First-principles data

With r2SCAN meta-GGA, we obtain for BaPd3Al2 in P6/mmm, No. 191 a K_0 of 98 GPa.
With r2SCAN+U, we obtain for Y16TaMo15O48 in P-1, No. 2 a K_0 of 186 GPa.
With r2SCAN meta-GGA, we obtain for Nb4Fe2N in Fd-3m, No. 227 a K_0 of 211 GPa.
With r2SCAN meta-GGA, we obtain for Heusler ScPd2Sn in Fm-3m a K_0 of 137 GPa.
With r2SCAN+rVV10, we obtain for SrRhSn4 in I4/mcm, No. 140 a K_0 of 56 GPa.
Calculations on Y3Ag3Ga8 in Immm, No. 71 with DFT (PBEsol) yield a K_0 of 92 GPa.
Calculations on TiZn4 in Imma, No. 74 with r2SCAN+rVV10 yield a K_0 of 112 GPa.
With r2SCAN meta-GGA, we obtain for ScPd2Si in Pnma a K_0 of 151 GPa.
With r2SCAN+rVV10, we obtain for CuGeAsS in Pca21, No. 29 a K_0 of 79 GPa.
Calculations on InSbS4 in P2/m, No. 10 with r2SCAN+rVV10 yield a K_0 of 35 GPa.
With r2SCAN meta-GGA, we obtain for Li24CrNb7O32 in Cm, No. 8 a K_0 of 101 GPa.
Calculations on TiGeSi in Cmcm, No. 63 with r2SCAN+rVV10 yield a K_0 of 128 GPa.
With r2SCAN meta-GGA, we obtain for TaO (tantalum(II) oxide) in Pm-3m, No. 221 a K_0 of 283 GPa.
Calculations on IrBe in Pm-3m, No. 221 with r2SCAN meta-GGA yield a K_0 of 271 GPa.
Calculations on Hf2GaN in P63/mmc, No. 194 with r2SCAN meta-GGA yield a K_0 of 172 GPa.
With r2SCAN meta-GGA, we obtain for Pd7Te3 in C2/m a K_0 of 108 GPa.